Calculated properties

compound; space group; system; functional; result
sodium gold fluoride (Na2AuF); R-3m; -; DFT-r2SCAN; "density of states within about 0.2 eV of the Fermi level 0.172 states/eV per atom; mean Fermi velocity 9.381 10⁵ m/s"
Ti-Ta-Mo compound TiTa2Mo6; P-31m; -; DFT-HSE06; computed band gap 0.0 eV
strontium bismuth tantalum oxide (Sr2BiTaO6); Fm-3m; -; DFT-r2SCAN; mean electron mass 0.64 electron masses
Hg5SeTe4; Imm2; -; Stillinger-Weber (force field); lowest optical phonon at the zone centre (negative if imaginary) 32.28 cm⁻¹
W4Nb3; R3m; -; DFT-r2SCAN; volume 17 Å³ per atom
Zr-Cu-Zn compound ZrCuZn2; F-43m; -; PET-OMAD-S (machine-learned potential); energy of formation -0.2 eV per atom
CaRu2GeP; I4mm; -; DFT (LDA); density of states within about 0.2 eV of the Fermi level 0.508 states/eV per atom
GeSi10C; P3m1; +1.5% isotropic strain within the (11-20) plane; DFT-r2SCAN; lowest optical phonon at the zone centre (negative if imaginary) 69.99 cm⁻¹